compound, space group, method, remark, theoretical band gap [eV]
CaNi2Sb2 (calcium nickel antimonide), "I4/mmm, #139", hybrid DFT (HSE06), -, 0.0
Tb8Rh5C12 (terbium rhodium carbide), "C2/m, #12", DFT (r2SCAN), 4f levels left out, 0.0
Zn2CoO4 (zinc cobalt oxide), "P4_122, #91", r2SCAN+U, -, 1.1
SrCaSnN (strontium calcium tin nitride), "Cmcm, #63", DFT (r2SCAN), -, 0.0
YFeIrSi2 (yttrium iron iridium silicide), "I-4m2, #119", hybrid DFT (HSE06), -, 0.0
CaLaON, Pmma, hybrid DFT (HSE06), -, 2.3
SrHf15O31 (strontium hafnium oxide), "P1, #1", hybrid DFT (HSE06), -, 4.8
Cs5RbZnFeO5, Cm, hybrid DFT (HSE06), -, 2.2